{"compound": "C12H14N4", "space_group": "P-1", "method": "r²SCAN+rVV10 and r²SCAN", "electron polaron mass [m0]": 2.2, "effective mass of the hole polaron [m0]": 4.4}
{"compound": "K4Hf5O12", "space_group": "P-3m1, trigonal", "method": "r2SCAN meta-GGA", "electron polaron mass [m0]": 2.6}
{"compound": "half-Heusler TbNiSb", "method": "r2SCAN meta-GGA", "electron polaron mass [m0]": 0.73}
{"compound": "MgPtTeO6", "space_group": "P-31c, trigonal", "method": "r2SCAN meta-GGA", "electron polaron mass [m0]": 2.1}
{"compound": "Mg2Ni3O8", "space_group": "C2/m, monoclinic", "method": "r²SCAN+U", "electron polaron mass [m0]": 2.2, "effective mass of the hole polaron [m0]": 13}
{"compound": "Ba2BiAlS5", "space_group": "Cmc21, orthorhombic", "method": "r²SCAN+rVV10 and r²SCAN", "electron polaron mass [m0]": 1.4}
{"compound": "Ba4OI6", "space_group": "P63mc", "method": "r²SCAN+rVV10 and r²SCAN", "electron polaron mass [m0]": 4.5}
{"compound": "WO3", "space_group": "P21/c, monoclinic", "method": "r2SCAN meta-GGA", "electron polaron mass [m0]": 0.74}
{"compound": "La2GaN3", "space_group": "C2/c, monoclinic", "method": "r2SCAN meta-GGA", "electron polaron mass [m0]": 1.6}
{"compound": "AlPSe2S2", "space_group": "P222", "method": "r²SCAN+rVV10 and r²SCAN", "electron polaron mass [m0]": 1.6, "effective mass of the hole polaron [m0]": 1.9}
{"compound": "BaBiAlO4", "space_group": "P21/m, monoclinic", "method": "r2SCAN meta-GGA", "electron polaron mass [m0]": 2.8}
{"compound": "BaZnTe2O7", "space_group": "Ama2, orthorhombic", "method": "r2SCAN meta-GGA", "electron polaron mass [m0]": 3.6}
{"compound": "ordered Mg0.8Cd0.2S", "space_group": "P3m1, trigonal", "method": "r2SCAN meta-GGA", "electron polaron mass [m0]": 0.51}
{"compound": "Nd2O2Te", "space_group": "I4/mmm, tetragonal", "method": "r2SCAN meta-GGA", "electron polaron mass [m0]": 11}
{"compound": "BiS2", "space_group": "C2/m, monoclinic", "method": "r²SCAN+rVV10 and r²SCAN", "electron polaron mass [m0]": 0.51}
{"compound": "Ba2SiS4", "space_group": "Pnma, orthorhombic", "method": "r²SCAN+rVV10 and r²SCAN", "electron polaron mass [m0]": 1.9}
{"compound": "HfSnS3", "space_group": "Pnma", "method": "r²SCAN+rVV10 and r²SCAN", "electron polaron mass [m0]": 1.3}
{"compound": "BaTeS3", "space_group": "Pnma, orthorhombic", "method": "r²SCAN+rVV10 and r²SCAN", "electron polaron mass [m0]": 2.0, "effective mass of the hole polaron [m0]": 2.3}
{"compound": "KPrTe4", "space_group": "P4/nbm, tetragonal", "method": "r²SCAN+rVV10 and r²SCAN", "electron polaron mass [m0]": 0.55}
{"compound": "pyrite-type PtN2", "method": "r2SCAN meta-GGA", "electron polaron mass [m0]": 0.71}
{"compound": "KTbGeS4", "space_group": "P21, monoclinic", "method": "r²SCAN+rVV10 and r²SCAN", "electron polaron mass [m0]": 3.2, "effective mass of the hole polaron [m0]": 2.0}
{"compound": "CsGeI3", "space_group": "R3m, rhombohedral", "method": "r²SCAN+rVV10 and r²SCAN", "electron polaron mass [m0]": 0.32}
{"compound": "Pb2Ti3O8", "space_group": "C2/m, monoclinic", "method": "r²SCAN+rVV10 and r²SCAN", "electron polaron mass [m0]": 3.4}
{"compound": "SrCa3Ti4O12", "space_group": "Pm, monoclinic", "method": "r2SCAN meta-GGA", "electron polaron mass [m0]": 1.8}